ωB97M-V/SMD//B3LYP-D4 with no outer waters run on aqueous [VF3(H2O)3]⁻ ion, octahedral, S = 3/2 finished: E_HOMO = -6.259 eV, LUMO level (possibly a diffuse orbital) = 0.751 eV, continuum-model energy of solvation = -404.2 kJ mol⁻¹, dipole moment μ about the centre of mass = 11.95 D
HSE06 on r2SCAN geometries run on amorphous indium gallium zinc oxide with an atomic ratio of In:Ga:Zn = 1:1:4, O atom (bonded to 2 In and 1 Zn; 2.84 Å from the defect) at an O vacancy holding two H (charge +2; as one H on metal and a hydroxyl; the missing O was bonded to 1 In and 3 Zn; nearest metals Zn at 1.9 Å, Zn at 2.0 Å, Zn at 2.4 Å, In at 2.6 Å and Ga at 3.1 Å) (remark: such values missed their lab check; a learned potential made the glass) finished: ¹⁷O NMR quadrupolar coupling parameter C_Q = 6.26 MHz
r2SCAN+rVV10 run on tetragonal P42/nmc Hf0.5Zr0.5O2 with Lu and Nb substituting 12.5% and 12.5% of the cations, respectively, zero external stress, random alloy modelled by one Hf12Zr12Lu4Nb4O64 SQS (remark: not checked against measurements) finished: bulk modulus (Voigt–Reuss–Hill average) = 198 GPa, shear modulus (Voigt–Reuss–Hill average) = 64 GPa
transition-state theory on r2SCAN+rVV10 run on amorphous HfO2 film surface with an areal OH density of 6.7/nm², reaction benzaldehyde → benzaldehyde* (bound by its C and its O), at a gas pressure of 10 Pa, in a 1.19 nm² simulation cell (remark: this method missed its lab check on sticking probabilities; one patch of a glass that a learned potential made; the product can fall back, so it assumes a further step that takes 1 s) finished: base-10 logarithm of the per-site net rate in s⁻¹ at 150 °C, assuming no competing reactions = -6.9, base-10 logarithm of the per-site net rate in s⁻¹ at 250 °C, assuming no competing reactions = -7.1, base-10 logarithm of the per-site net rate in s⁻¹ at 350 °C, assuming no competing reactions = -8.3, base-10 logarithm of the per-site net rate in s⁻¹ at 450 °C, assuming no competing reactions = -9.2
HSE06 run on polar orthorhombic (Pca21) Hf0.5Zr0.5O2 with Al on 3.12% of the cation sites, Sc on 3.12% of the cation sites and compensating vacancies on 1.56% of the O sites, stress-free, one quasi-random Hf15Zr15AlScO63 cell finished: mean static relative permittivity at constant strain = 23.1, εaa(0) at fixed strain, a being the long axis = 19.1, static dielectric constant along b at fixed strain = 24.4, εc at fixed strain (static, polar axis) = 25.6
rev-vdW-DF2 run on N(CH3)3* on Cu(111) finished: ZPE change on adsorption = 0.05 eV, net adsorbate charge (Bader partitioning of the electron density) = 0.05 e, work-function difference between the surface with and without the adsorbate, one adsorbate per 0.9 nm² = -1.11 eV, largest harmonic frequency of the adsorbed species = 3005 cm^-1
r2SCAN ΔSCF on HSE06 geometries run on Al2O3-on-SiO2 dielectric stack on the (001) surface of silicon, O atom (bonded to 2 Si at 1.62 to 1.64 Å with an angle of 117°; 2.5 Å into the amorphous SiO2 from the Si/SiO2 interface at the channel's lower face) in a stack (remark: atoms' shifts narrowly missed their lab check; one small model of the interface) finished: O 1s core-level shift relative to the mean binding energy inside the amorphous SiO2 on the channel's top face = 0.10 eV
PW6B95-D3(BJ) on a saddle from the learned potential OrbMol-v2 run on abstraction MoOF4(g) + H(g) → MoOF3(g) + HF(g) (remark: not checked against measurements; DFT didn't confirm this saddle) finished: electronic energy of the doublet transition state relative to the separated reactants = 65.1 kJ mol⁻¹